First-principles data

Task: estimate the r²SCAN+rVV10 result for Bi5 Cu5 O10 Pb4 Se5 Sr1 (No. 85).
Answer: bulk modulus B 53 GPa

Task: estimate the DFT (r2SCAN) result for Nb38 O40 Ta1 (No. 1).
Answer: bulk modulus B 259 GPa

Q: What does DFT (r2SCAN) give for Y8Th4Co5Al (Immm)?
A: The bulk modulus B is 60 GPa.

Q: What does DFT (r2SCAN) give for In1 La1 Se2 (No. 166)?
A: The bulk modulus B is 36 GPa.

Task: estimate the DFT (r2SCAN) result for Al1 Ge2 Mg2 P5 (No. 4).
Answer: bulk modulus B 75 GPa

Task: estimate the DFT (r2SCAN) result for Ba3MgAu5 (Pmmn).
Answer: bulk modulus B 44 GPa

Task: estimate the r²SCAN+U result for CaCo3As8O16 (P-4b2).
Answer: bulk modulus B 60 GPa

When S2 Sn1 (berndtite, P-3m1) is measured, the bulk modulus is 29 GPa (single crystal, linear P-V fit to 5 GPa, static compression).
Task: estimate the r²SCAN+rVV10 result for S2 Sn1 (No. 166).
Answer: bulk modulus B 36 GPa

Q: What does DFT (r2SCAN) give for Al3 Ca2 Hf2 O12 Y1 (No. 142)?
A: The bulk modulus B is 151 GPa.

Q: What does r²SCAN+U give for Mo3O4 (I41/amd)?
A: The bulk modulus B is 144 GPa.

Q: What does DFT (r2SCAN) give for Cd1 La4 Ni1 (No. 216)?
A: The bulk modulus B is 44 GPa.

Task: estimate the r²SCAN+rVV10 result for ZnSn2Sb (I-42d).
Answer: bulk modulus B 43 GPa

Task: estimate the r²SCAN+U result for Hg1 Na1 O4 V1 (No. 74).
Answer: bulk modulus B 60 GPa

Task: estimate the DFT (r2SCAN) result for Au1 Ca1 Co1 Pt4 Sn1 (No. 59).
Answer: bulk modulus B 128 GPa

Task: estimate the DFT (r2SCAN) result for Ge2 Sr3 (No. 127).
Answer: bulk modulus B 33 GPa

Task: estimate the DFT (r2SCAN) result for C2 Sn2 Ti3 (No. 166).
Answer: bulk modulus B 141 GPa

Q: What does DFT (r2SCAN) give for Al1 La2 Rh2 (No. 15)?
A: The bulk modulus B is 89 GPa.

Q: What does DFT (r2SCAN) give for Bi3CrGeVO12 (P21/m)?
A: The bulk modulus B is 38 GPa.

Q: What does DFT (PBEsol) give for La3 Sb1 Te3 (No. 198)?
A: The bulk modulus B is 59 GPa.

Task: estimate the DFT (r2SCAN) result for Ge4 O12 Sn3 Ti1 (No. 2).
Answer: bulk modulus B 36 GPa

Task: estimate the DFT (r2SCAN) result for BeAl4B2O10 (Pc).
Answer: bulk modulus B 194 GPa

Q: What does DFT (r2SCAN) give for ordered Mg$_{0.5}$Cd$_{0.25}$Zn$_{0.25}$S (No. 31)?
A: The bulk modulus B is 64 GPa.

Q: What does r²SCAN+rVV10 give for ordered Cs$_{0.5}$Li$_{0.5}$Zn$_6$Al (No. 38)?
A: The bulk modulus B is 51 GPa.

Q: What does DFT (r2SCAN) give for Hf3 N4 Y1 (No. 194)?
A: The bulk modulus B is 243 GPa.